{"formula": "rutile (titania)", "case": "Al replacing Ti complexed with a H interstitial defect, charge -1, spin 1/2, about C1 symmetry, nucleus: Al with 6 O at 1.87 to 1.97 Å, part of the defect, 3.49 Å from the atom with the most spin", "xc": "r2SCAN on HSE06 geometries", "remark": "the sign means little, as η is near 1", "²⁷Al CQ [MHz]": 3.14}
{"formula": "alpha-Al2O3", "sg": "R-3c", "case": "Ca on Al's site next to Ge on Al's site, charge +2, spin 1, about C1 symmetry, nucleus: Al with 6 O at 1.80 to 2.19 Å, 2.19 Å from the atom with the most spin", "xc": "r2SCAN on HSE06 geometries", "²⁷Al CQ [MHz]": -6.67, "site spin magnetisation (Voronoi-cell integration) [electrons]": -0.005}
{"formula": "2H-aluminum nitride", "case": "Ag replacing Al, charge +1, spin 3/2, about C3v symmetry, nucleus: Al with 4 N at 1.87 to 1.90 Å, 3.13 Å from the atom with the most spin, mean of 3 alike", "xc": "DD-PBE0 on HSE06 geometries", "²⁷Al CQ [MHz]": 5.11, "site spin magnetisation (Voronoi-cell integration) [electrons]": 0.003}
{"formula": "baddeleyite (zirconium oxide)", "case": "Al replacing Zr complexed with Si replacing Zr, charge 0, spin 1/2, about C1 symmetry, nucleus: Al with 6 O at 1.87 to 2.02 Å, part of the defect, 4.98 Å from the atom with the most spin", "xc": "r2SCAN on HSE06 geometries", "remark": "a lower, rearranged state exists", "²⁷Al CQ [MHz]": 5.60, "site spin magnetisation (Voronoi-cell integration) [electrons]": 0.000}
{"formula": "cubic carbon", "sg": "Fd3̄m, no. 227", "case": "substitutional Al complexed with substitutional B, charge -1, spin 1/2, about C3v symmetry, nucleus: Al with 3 C at 1.78 Å and 1 B at 1.86 Å, part of the defect, 1.86 Å from the atom with the most spin", "xc": "r2SCAN on HSE06 geometries", "²⁷Al CQ [MHz]": 14.5, "site spin magnetisation (Voronoi-cell integration) [electrons]": 0.168}
{"formula": "wurtzite gallium(III) nitride", "sg": "P6₃mc, no. 186", "case": "Al replacing Ga complexed with Mn replacing Ga, charge +1, spin 3/2, about C1 symmetry, nucleus: Al with 4 N at 1.88 to 1.90 Å, part of the defect, 3.21 Å from the atom with the most spin", "xc": "PBEsol on HSE06 geometries", "remark": "the sign means little, as η is near 1", "²⁷Al CQ [MHz]": -1.63}
{"formula": "4H-SiC", "sg": "P63mc", "case": "Al on Si's site next to Be on Si's site, 4H polytype, charge 0, spin 1/2, on the hexagonal site of Si and the quasi-cubic site of Si, about Cs symmetry, nucleus: Al with 4 C at 1.95 to 2.08 Å, part of the defect, 4.46 Å from the atom with the most spin", "xc": "HSE06", "remark": "the ground state is unsure; may be spin-contaminated", "²⁷Al CQ [MHz]": 12.0, "nuclear quadrupole coupling asymmetry η": 0.34, "site spin magnetisation (Voronoi-cell integration) [electrons]": -0.030, "site-projected net spin of s character (PAW sphere) [electrons]": 0.002, "PAW-sphere p spin population of the atom [electrons]": -0.018, "atomic d spin population ρd (PAW sphere) [electrons]": -0.007}